Calculated properties

We ran r²SCAN+rVV10 on a 3-atom Ru cluster on α-cristobalite SiO2(101) with 4.9 Si-CH3 per nm² (lowest heaped or upright form) and found that its smallest Ru-Ru separation within the cluster is 2.34 Å, its distance to the nearest surface O atom is 2.40 Å, its Σq_Bader over the cluster atoms is 0.09 e, its ms of the cluster (Hirshfeld, net) is 7.8 Bohr magnetons and its cluster/support interaction energy with the isolated cluster kept at its adsorbed geometry (positive for attraction) is 1.19 eV.

We ran PBE0-D3(BJ)/SMD//B3LYP-D4 on the reaction SiH2(SiH3)-SiH3 + F⁻ (Si-Si cleavage, aqueous, Si cluster model) (1 further explicit water, etchant at 1 mol/L, associative path) (remark: this method missed its lab check; the change with temperature is unreliable; rough, as its top isn't a saddle; with so few waters the separated reactants lie too high, so the etchant seems too reactive) and found that its base-10 logarithm of the per-bond Eyring rate in s⁻¹ at 80 °C and an etchant concentration of 1 mol L⁻¹ is 1.4.